protolytic elimination of HBr from MoO2Br2 + H2O2 to form MoO2(OOH)Br in the gas phase by ωB97X-D3(BJ) -> activation entropy at 298 K and 1 bar (from separated reactants, singlet path) -172.8 J/(mol K), zero-point contribution to the activation enthalpy (from separated reactants, singlet path) -7.5 kJ/mol
SiO2(101) surface (α-cristobalite) bearing 4.9 OH/nm² as single silanols, reaction O-AlMe2* + O → O-AlMe(CH2)* + OH (hydrogen abstraction by a radical; following O-H* + AlMe3 → O-AlMe2* + CH4; the grafted Al is bonded to one O and one OH of the surface), 1.63 nm² cell by RPBE//r²SCAN+rVV10 (remark: not checked against measurements) -> adsorption energy before reaction (negative if bound) -0.41 eV, reaction energy (from the separated reactants to the separated products) -0.29 eV
Ru (elemental ruthenium) (P63/mmc, hexagonal), Zn substituting for Ru at the basal ⟨a⟩ edge dislocation, Burgers vector 1/3⟨11-20⟩, line along ⟨1-100⟩, glide plane (0001), one defect per 9.3 Å of line by r²SCAN on PBEsol geometries (remark: this method missed its lab check in other metals) -> binding energy to the dislocation (positive if they attract) 1.12 eV
w-AlN:Cr with Cr at 33.3% of cation sites, stress-free, one quasi-random Al32Cr16N48 cell, lowest unconstrained path found for polarization reversal in 48 formula units by HSE06 on r²SCAN+rVV10 geometries (remark: a structure has almost no gap, so the k-mesh may be too coarse; the saddle is unconfirmed; a structure wasn't relaxed in its final electronic state; an electronic state is unsure) -> calculated band gap (at the transition state) 0.7 eV
AlSb (aluminium antimonide) (F-43m, cubic), screw-oriented perfect dislocation, Burgers vector 1/2⟨110⟩, line along ⟨110⟩, lowest core structure found, dipole array with cores 21 Å apart by HSE06 on r²SCAN geometries (remark: not checked against measurements; a split core, whose energy depends on the cell; the lowest core is split in two, so its energy depends on the cell) -> line energy (core and elastic parts) 0.619 eV/Å
freestanding (110)-oriented tetragonal ZrO2 (P42/nmc) thin film with a thickness of 2 cation layers, indexed on a 3.6 × 3.6 × 5.2 Å cell, in-plane lattice relaxed, with areas as cut, bare, held to its symmetry by r²SCAN+rVV10 (remark: not checked against measurements; the film left that phase as it relaxed, and what it became depends on the search) -> lower principal in-plane strain from the bulk's lattice (positive if tensile) -13.17 %, higher principal in-plane strain from the bulk's lattice (positive if tensile) -11.1 %, energy gained by relaxing the in-plane lattice 445.7 meV per cation
amorphous SiO2 between Mo(110) electrodes with 1.8 more O per nm², Si atom (bonded to 4 O at 1.61 to 1.68 Å; 4.5 Å into the amorphous SiO2 from the electrode's outer plane) in a stack by PBEsol ΔSCF on r²SCAN geometries (remark: atoms' shifts narrowly missed their lab check; one small model of the interface; the stack has a lower, rebuilt form; the shift's zero is unsure by a few tenths of an eV; the frozen core made Si's shifts 12% too large in test molecules) -> core-level Si 2p binding-energy shift (relative to the mean line 3 to 5.5 Å from the metal in the amorphous SiO2) 0.02 eV, initial-state part of the Si 2p shift (relative to the mean line 3 to 5.5 Å from the metal in the amorphous SiO2) 0.20 eV, final-state (screening) part of the Si 2p shift (relative to the mean line 3 to 5.5 Å from the metal in the amorphous SiO2) -0.18 eV
amorphous 1:4:1 indium-gallium-zinc oxide, Ga atom (neighbours O at 1.82, 1.87 and 1.91 Å; nearest metal Zn at 2.61 Å; 3.89 Å from the defect) with the most spin in its sphere at an O vacancy holding one H (charge 0; as H on metal; the missing O was bonded to 1 In, 1 Ga and 2 Zn; nearest metals Zn at 1.7 Å, Zn at 1.9 Å, Ga at 2.2 Å, In at 2.4 Å and Ga at 3.5 Å) by r2SCAN (remark: a learned potential made the glass; this form is never the stable one in HSE06) -> net s spin on the atom (in its PAW sphere) 0.088 electrons, net p spin on the atom (in its PAW sphere) 0.096 electrons, net d spin on the atom (in its PAW sphere) 0.017 electrons
the reaction CHCCHCHC* → CCHCHC* + CH* on Co(0001) by r²SCAN+rVV10//rev-vdW-DF2 (remark: not checked against measurements; its magnetic state may differ from rev-vdW-DF2's) -> reaction energy (each species adsorbed separately) 0.91 eV
freestanding (110)-oriented HfO2 thin film 8 cation layers thick, cut from the ferroelectric orthorhombic Pca2_1 phase, polar axis c, with 1 × (O replaced by 2 F) on each face per 36 Å² cell by r²SCAN+rVV10 (remark: not checked against measurements) -> polar displacement in the film's middle as a share of the bulk's (along the bulk's direction) 91 %, polar displacement of the cations relative to the anions in the film's middle (in-plane magnitude) 0.260 Å, polar displacement of the cations relative to the anions in the film's middle (out-of-plane magnitude) 0.000 Å
the gas-phase reaction AlMe2Cl(NH3) → AlMe2Cl + NH3 by r²SCAN-D4//PBE0-D3(BJ) (remark: this method missed its lab check) -> bond dissociation enthalpy at 298 K 115.9 kJ/mol
amorphous Al2O3 with 7.2 OH per nm², reaction [C3H7O]* + Mo(CO)6 → [C3H7O]Mo(CO)5* + CO at a full inhibitor layer of isopropanol (bound by iPrOH + OH* → C3H7O* + H2O; 3.6 per nm²), less one molecule per cell,, 1.11 nm² cell, gas at 10 Pa by transition-state theory on rev-vdW-DF2//r²SCAN+rVV10 (remark: not checked against measurements; one patch of a glass that a learned potential made; the slab has a lower form; with estimated vibrations) -> Arrhenius activation energy of the reaction from the adsorbed state (250 °C) 1.38 eV, log10 of the rate constant of the reaction from the adsorbed state in s⁻¹ (250 °C) -0.9, log10 of the reverse rate constant in s⁻¹ (250 °C) 9.0, log10 of the reaction probability per collision (250 °C) -13.7
the gas-phase ligand exchange TiI4 + SiH2Cl2 → TiHI3 + SiHCl2I by ωB97M-V//ωB97X-D3(BJ) (remark: not checked against measurements) -> reaction enthalpy at 298 K 80.3 kJ/mol, Gibbs energy of reaction at 100 °C and 1 bar 68.1 kJ/mol, Gibbs energy of reaction at 200 °C and 1 bar 64.1 kJ/mol, Gibbs energy of reaction at 300 °C and 1 bar 59.9 kJ/mol, Gibbs energy of reaction at 400 °C and 1 bar 55.6 kJ/mol
a free-standing (0001) film of 4 cation layers cut from wurtzite (P63mc) AlN, 2×2 cell, with 3 × (F⁻ added on the positive face and H⁺ added on the negative face) per 33 Å² cell by r²SCAN+rVV10 (remark: not checked against measurements) -> surface stress along the cell's 6.20 Å edge (positive if tensile) 1.73 N/m, surface stress perpendicular to the cell's 6.20 Å edge (positive if tensile) 0.00 N/m, magnitude of the shear surface stress along the cell's 6.20 Å edge 0.00 N/m
Pt(MeCp)Me3 adsorbed on Si(100)-(2×1), with one OH and one H on each dimer, and every OH on the same side of the row, coverage 0.85 per nm², intact by HSE06-D3//r²SCAN+rVV10 (remark: not checked against measurements) -> adsorption energy (negative if bound) -0.72 eV
amorphous 3:1:2 indium-gallium-zinc oxide, O atom (bonded to 2 In, 1 Ga and 1 Zn at 1.85 to 2.34 Å), defect-free, quenched sample 6 by LAK on r²SCAN geometries (remark: such values missed their lab check; a learned potential made the glass) -> quadrupole coupling C_Q of ¹⁷O -2.14 MHz